Simulation summary

a-SiO₂ with an OH site density of 4.1 sites/nm², reaction O-H* + GaMe3 → O-GaMe2* + CH4 (GaMe3 = trimethylgallium), 1.45 nm² cell, gas at 10 Pa; transition-state theory on ωB97M-V//r2SCAN+rVV10 (remark: r2SCAN+rVV10 missed its lab check on sticking probabilities; one patch of a glass that a learned potential made; the slab has a lower form); log10 of the net rate per site in s⁻¹, ignoring competing reactions (150 °C): 1.7; log10 of the net rate per site in s⁻¹, ignoring competing reactions (250 °C): 1.2; log10 of the net rate per site in s⁻¹, ignoring competing reactions (350 °C): 0.8; log10 of the net rate per site in s⁻¹, ignoring competing reactions (450 °C): 0.6